Simulation summary

F₅Nb (space group No. 12) / r2SCAN meta-GGA / D_calc 3.52 g/cm3 / E_hull (compound itself excluded from the hull) 22 meV per atom / cohesive energy 5.12 eV/atom [measured: F5Nb (monoclinic, C2/m): density = 3.54 g/cm³ (calculated from X-ray cell)]
Bi2O3 (space group R-3m) / GGA-PBE / D_calc 7.61 g/cm3 / E_hull (compound itself excluded from the hull) 224 meV per atom / cohesive energy 3.85 eV/atom [measured: Bi2O3 (bismite, P21/c): density = 9 g/cm³; Bi2O3 (monoclinic, P21/c): cohesive energy = 3.573 eV per atom (0 K)]
AuCsGe₄Rb₂ (space group No. 59) / r2SCAN+rVV10 / D_calc 4.97 g/cm3 / cohesive energy 3.13 eV/atom
CdCl₂OPb (space group No. 11) / r2SCAN meta-GGA / D_calc 5.46 g/cm3 / E_hull (compound itself excluded from the hull) 2 meV per atom / cohesive energy 3.25 eV/atom
tetragonal KN₃ / r2SCAN+rVV10 / D_calc 2.13 g/cm3 / E_hull (compound itself excluded from the hull) -36 meV per atom / cohesive energy 4.07 eV/atom [measured: density = 2.038 g/cm³]
Mo(OH)3 (space group P-1) / GGA-PBE / D_calc 4.16 g/cm3 / cohesive energy 4.37 eV/atom / N(EF) 0.06 per eV per atom
As₂BaO₆ (space group No. 162) / r2SCAN meta-GGA / D_calc 5.22 g/cm3 / E_hull (compound itself excluded from the hull) -48 meV per atom / cohesive energy 4.67 eV/atom
cubic double perovskite Ba₂BiO₆Ta / r2SCAN meta-GGA / D_calc 7.93 g/cm3 / E_hull (compound itself excluded from the hull) 25 meV per atom / cohesive energy 5.89 eV/atom
Mo₇P (space group No. 200) / GGA-PBE / D_calc 9.51 g/cm3 / E_hull (compound itself excluded from the hull) 173 meV per atom / cohesive energy 5.97 eV/atom / N(EF) 0.74 per eV per atom
Gd3AgGa5 (space group R32) / r2SCAN meta-GGA / D_calc 8.06 g/cm3 / E_hull (compound itself excluded from the hull) 26 meV per atom / cohesive energy 3.88 eV/atom / N(EF) 0.42 per eV per atom
La₂Mn₂O₁₀Sr₅ (space group No. 6) / r2SCAN+U / D_calc 5.28 g/cm3 / E_hull (compound itself excluded from the hull) 97 meV per atom
LiFe4VO8 (space group C2/m) / r2SCAN+U / D_calc 4.69 g/cm3 / E_hull (compound itself excluded from the hull) 8 meV per atom
NiAs-type MgO (space group P63/mmc), no spin / r2SCAN meta-GGA / D_calc 3.55 g/cm3 / cohesive energy 5.09 eV/atom [measured: MgO (Fm-3m): cohesive energy = 1000 kJ/mol (not a direct heat of vaporisation); MgO (rock salt, Fm-3m): density = 3.579 g/cm³ (293 K, bulk density)]
MgO₃Th (space group No. 161) / r2SCAN meta-GGA / D_calc 8.05 g/cm3 / E_hull (compound itself excluded from the hull) 182 meV per atom / cohesive energy 6.75 eV/atom
Ba₄H₂O₅ (space group No. 164) / r2SCAN+rVV10 / D_calc 5.29 g/cm3 / E_hull (compound itself excluded from the hull) 42 meV per atom / cohesive energy 4.93 eV/atom
CsPbRh₃Se₂ (space group No. 166) / r2SCAN meta-GGA / D_calc 6.90 g/cm3 / cohesive energy 3.95 eV/atom / N(EF) 0.69 per eV per atom